At the transition-state theory on PBEsol level, a single Ru adatom at an A step (with a square microfacet), with Co in every third site of its edge, of Ru(0001) (remark: the same calculation in r2SCAN+rVV10 missed its lab check on barriers; a lower route may have been missed; functionals disagree on its spin; the added element's arrangement is assumed; the prefactor is assumed, and may be tenfold off) shows a rate per path of descending the step by exchange (25 °C) of 13 s⁻¹, a rate per path of descending the step by exchange (100 °C) of 2600 s⁻¹, a rate per path of descending the step by exchange (250 °C) of 1.1e+06 s⁻¹ and a rate per path of descending the step by exchange (400 °C) of 3.1e+07 s⁻¹. At the transition-state theory on RPBE with r2SCAN+rVV10's prefactor level, a single Zn adatom at a close-packed step of Au(100) (remark: the same calculation in r2SCAN+rVV10 missed its lab check on barriers; the prefactor is assumed, and may be tenfold off) shows a rate per path of descending the step by exchange (25 °C) of 6.4e+06 s⁻¹, a rate per path of descending the step by exchange (100 °C) of 1e+08 s⁻¹, a rate per path of descending the step by exchange (250 °C) of 2.3e+09 s⁻¹ and a rate per path of descending the step by exchange (400 °C) of 1.3e+10 s⁻¹. At the transition-state theory on RPBE with r2SCAN+rVV10's prefactor level, a single Mo atom adsorbed at an A-type, square-microfaceted step of Ag(111) (remark: the same calculation in r2SCAN+rVV10 missed its lab check on barriers; the adatom is metastable, as it's lower once it enters or rearranges the surface; the prefactor is assumed, and may be tenfold off; only a scale, as the barrier is under 3 kT) shows a rate per path of descending the step by exchange (400 °C) of 7.4e+10 s⁻¹. At the transition-state theory on PBEsol with r2SCAN+rVV10's prefactor level, an adsorbed Mg monomer at a type-B step (triangular microfacet) on Zn(0001) (remark: the same calculation in r2SCAN+rVV10 missed its lab check on barriers; the prefactor is assumed, and may be tenfold off; only a scale, as the barrier is under 3 kT) shows a rate per path of descending the step by exchange (25 °C) of 1.1e+12 s⁻¹, a rate per path of descending the step by exchange (100 °C) of 1.2e+12 s⁻¹, a rate per path of descending the step by exchange (250 °C) of 1.3e+12 s⁻¹ and a rate per path of descending the step by exchange (400 °C) of 1.4e+12 s⁻¹. At the transition-state theory on r2SCAN+rVV10 level, a single Co adatom at a close-packed step of Mo(110) (remark: this method missed its lab check on barriers; the search for paths was incomplete; a saddle lies slightly off the traced path; functionals disagree on its spin; the slab's magnetism may be an artefact; the prefactor is assumed, and may be tenfold off) shows a rate per path of descending the step by exchange (25 °C) of 0.00094 s⁻¹, a rate per path of descending the step by exchange (100 °C) of 1.2 s⁻¹, a rate per path of descending the step by exchange (250 °C) of 4000 s⁻¹ and a rate per path of descending the step by exchange (400 °C) of 370000 s⁻¹.